DFT results

With HSE06 ΔSCF on r²SCAN+rVV10 geometries, we obtain for a Ti atom (in C6H18N3O3Ti; bonded to 3 N, and to O of the surface) of the adsorbed product of the step O-Ti(NMe2)3* + O3 → O-Ti(NMe2)2(NMeCH2-OOOH)* (earlier: Ti(NMe2)4 binds at O-H and loses NMe2 as HNMe2) on hydroxyl-covered anatase TiO2(001) with a terminal OH density of 4.7 × 10¹⁴ cm⁻² (coverage 0.78 per nm²) (remark: its lab check passed, but had no case like this; the real surface's full reconstruction is left out; the product may have lower forms; less sure for a transition metal in a compound) a ΔBE(Ti 2p3/2) vs. the substrate peak of -2.40 eV. Calculations on a surface Ti atom (bonded to 5 N, and to N of the adsorbate; 0.2 Å above the adsorbate-free surface's top heavy atom) beside the adsorbed product of the step SiMe3(NHSiMe3) → SiMe3* + NHSiMe3* on clean TiN(100) (coverage 0.86 per nm²) with RPBE ΔSCF on r²SCAN+rVV10 geometries (remark: its lab check passed, but had no case like this; the program warned about the relaxation's electronic state; the product may have lower forms) yield a ΔBE(Ti 2p3/2) vs. the substrate peak of 0.49 eV.